First-principles data

Task: estimate the a collision-limit estimate on CCSD(T)//PBE0-D3(BJ) result for the gas-phase reaction P(NMe2)2 → P(NMe2) + NMe2 (remark: not checked against measurements).
Answer: log10 of the upper limit to the high-pressure-limit rate constant (s⁻¹) at 200 °C -10.3, log10 of the upper limit to the high-pressure-limit rate constant (s⁻¹) at 300 °C -5.3 and log10 of the upper limit to the high-pressure-limit rate constant (s⁻¹) at 400 °C -1.8

Q: What does scalar-relativistic CCSD(T) give for a single gas-phase pair of neutral C and Au atoms (lowest electronic state found, head-on collision, by centre-of-mass energy) (remark: not checked against measurements)?
A: The apsis of the collision at 1000 eV is 0.4527 angstrom and the apsis of the collision at 3000 eV is 0.3009 angstrom.

Task: estimate the r²SCAN + spin-orbit coupling + Boltzmann transport with a constant relaxation time result for Ir₃Lu₂Si₅ (Ibam, #72) (r2SCAN structure, axes c < a < b) (remark: the same calculation in r2SCAN missed its lab check on Hall coefficients for a constant mean free path).
Answer: low-field Hall coefficient R0 for H ∥ a at T = 295 K 16.5 ×10⁻¹⁰ m³/C, low-field Hall coefficient R0 for H ∥ b at T = 295 K 0.526 ×10⁻¹⁰ m³/C, low-field ordinary Hall coeff. (295 K, B ∥ c, n-type negative) 7.45 ×10⁻¹⁰ m³/C and directionally averaged low-field Hall coefficient R0 at T = 295 K 8.15 ×10⁻¹⁰ m³/C

Task: estimate the r²SCAN+rVV10//rev-vdW-DF2 result for the reaction AlH3I* → AlH3* + I* on Al-terminated Al3Ti(110) (remark: the same calculation in rev-vdW-DF2 missed its lab check).
Answer: forward activation barrier from the adsorbed reactant 0.31 eV

Q: What does rev-vdW-DF2 give for Al/Sc-terminated Al₃Sc(111) with one Al atom 4.9 Å below the surface replaced by C (C relaxes off the site) (remark: this method missed its lab check on pure metals)?
A: The substitutional incorporation energy (C supplied by gaseous CH₄ minus 2 H₂, displaced Al going to crystalline Al) is 3.22 eV.

Q: What does PBEsol on rescaled r²SCAN geometries give for a free-standing wire, 1.66 nm across and running along [100], of NiSi₂ (Fm3̄m, #225) (90 atoms per repeat, as Ni30Si60)?
A: The density of states at the Fermi level is 0.377 states/(eV atom).

Q: What does PBEsol ΔSCF on r²SCAN+rVV10 geometries give for a Ti atom (bonded to 4 O, and to O of the surface) of intact adsorbed Ti(OMe)4 on amorphous SiO2 with 4.1 OH per nm² (coverage 0.69 per nm²) (remark: its lab check passed, but had no case like this; one small patch, and a learned potential made the glass; the surface is metastable, as it has a lower form; its calibration, in a metal, may not carry over; less sure for a transition metal in a compound)?
A: The Ti 2p3/2 BE (vs. E_vac of the adsorbate-free surface, one-point calibration to experiment) is 462.90 eV.

Q: What does r2SCAN give for a Si dangling bond (backed by three C) with added OH near the interface of SiO2 on the polar faces of 4H-SiC (0.8 Å into the 4H-SiC from interface 1, the Si face, (0001), of 4H-SiC against SiO2) (remark: one site in one model; this method missed its lab check)?
A: The O–H separation at charge state 0 is 0.970 angstrom, the harmonic O-H bond-stretching frequency, q = 0 is 3605 cm-1, the fundamental O-H stretch frequency (anharmonic), charge state 0 is 3367 cm-1, the harmonic O-D stretching-mode wavenumber in the 0 charge state is 2624 cm-1 and the anharmonic O–D stretching-mode wavenumber (q = 0) is 2499 cm-1.

Task: estimate the HSE06 on r²SCAN geometries result for an O atom (bonded to 3 Ga; 2.78 Å from the defect) at an O vacancy (charge 0; the missing O was bonded to 1 Ga and 3 Zn; nearest metals Zn at 1.7 Å, Ga at 1.8 Å, Zn at 2.2 Å, Zn at 3.3 Å and Zn at 3.5 Å) in amorphous InGaZnO4 of low density (5.53 g/cm³) (remark: such values missed their lab check; a learned potential made the glass).
Answer: oxygen-17 quadrupolar coupling C_Q 4.83 MHz

Q: What does detailed balance with unit sticking on optB88-vdW//rev-vdW-DF2 give for MoO₂F_ads on molybdenum (110) (remark: the same calculation in rev-vdW-DF2 missed its lab check on binding energies)?
A: The common logarithm of the desorption rate coefficient k_des in s⁻¹ at 200 °C is -37.4, the common logarithm of the desorption rate coefficient k_des in s⁻¹ at 300 °C is -27.7 and the common logarithm of the desorption rate coefficient k_des in s⁻¹ at 400 °C is -21.0.

Task: estimate the ωB97M-V/SMD//B3LYP-D4 result for the aqueous cleavage of the Si-O bond of Si(CH2Cl)(OH)2-OSiH3 (a cluster model of a low-k film or a silane's monolayer) by H3PO4 (3 further explicit waters, etchant at 1 mol/L, associative path) (remark: this method missed its lab check).
Answer: G(reactant complex) − G(separated reactants) at 25 °C 20.5 kJ mol⁻¹, ΔG of TS1 for Si-O bond formation at 25 °C with respect to the separate reactants 56.9 kJ mol⁻¹, G(adduct intermediate) − G(separated reactants) at 25 °C 53.0 kJ mol⁻¹, ΔG(TS2, Si–O cleavage + H transfer) vs. separated reactants at 25 °C 82.0 kJ mol⁻¹ and ΔGPC relative to isolated reactants (T = 25 °C) 28.2 kJ mol⁻¹

Q: What does r²SCAN + Boltzmann transport with a constant mean free path give for B2 IrLu (r2SCAN structure) (remark: this method missed its lab check; the mean Hall coefficient's sign depends on the scattering that is assumed; the bands' parts of the mean Hall coefficient nearly cancel, so unequal scattering could change even its sign)?
A: The 295 K ordinary Hall coeff. (low field, − for electrons, + for holes) is -0.549 ×10⁻¹⁰ m³/C.

Q: What does r²SCAN+rVV10 on rev-vdW-DF2 geometries give for an ordered monolayer of the sulfonic acid C18H38O3S (R-SO3H → RSO3* + H*, R = octadecyl, H* on a surface anion) on unmodified ZrO₂(1̄11) in the monoclinic phase (remark: not checked against measurements; a small difference, which magnifies errors)?
A: The energy change per molecule added on taking the packing density from 2.25 to 4.51 per nm² (negative if energy is released) is -3.2 eV.

Q: What does optB86b-vdW give for a parallel bilayer of BN midway between Ab Bc and Ab Ca stacking (at +1% biaxial strain, sites lettered from the bottom, anions in capitals) (remark: not checked against measurements; sensitive to the choice of valence shells)?
A: The energy relative to Ab Bc stacking is 4.62 meV per unit cell and the interlayer spacing d (between the facing atomic planes) is 3.307 angstrom.

Task: estimate the r2SCAN result for an In atom (neighbours O at 2.14, 2.20, 2.23 and 2.39 Å; nearest metal Zn at 3.21 Å; 1.85 Å from the defect) with the most spin in its sphere at an O vacancy (charge +1; the missing O was bonded to 1 In, 1 Ga and 1 Zn; nearest metals In at 1.9 Å, Zn at 2.3 Å, Ga at 2.6 Å, In at 3.0 Å and In at 3.2 Å) in amorphous In-Ga-Zn oxide (In:Ga:Zn = 2:3:1) (remark: a learned potential made the glass; this form is never the stable one in HSE06).
Answer: site-projected s spin magnetisation (PAW sphere) 0.210 electrons, l = 1 projected spin population in the atom's PAW augmentation sphere 0.097 electrons and atomic d spin population ρd within the PAW radius -0.002 electrons

Task: estimate the PBE0-D3(BJ) result for the gas-phase reaction Sb(OEt)3 → Sb(OH)(OEt)2 + C2H4.
Answer: imaginary frequency of the transition state (absolute value) 1886 cm-1, dTS(C-H), breaking bond 1.357 angstrom, dTS(O-C), breaking bond 1.942 angstrom and d(O-H) of the forming bond in the transition state 1.302 angstrom